- amorphous InGaZnO_x (In/Ga/Zn molar ratio 3/1/1), O atom (bonded to 4 In at 2.15 to 2.27 Å), defect-free, quenched sample 6: r²SCAN (remark: such values missed their lab check; a learned potential made the glass) nuclear quadrupole coupling constant C_Q of ¹⁷O -1.25 MHz, quadrupole asymmetry parameter η 0.32
- polar Pca2_1 HfO2(001) slab between the N faces of two TiN(111) electrodes shorted together, 8 cation planes thick, rock-salt TiN strained to fit the film, abrupt single-domain model, polarization counted from cubic fluorite: r2SCAN+rVV10 (remark: this method missed its lab check; an electrode reconstructed; includes any change in the interface's bonding) Φ_n(P away from electrode) − Φ_n(P toward electrode) -1.90 eV, effective electrode screening length (λ_eff) -0.112 Å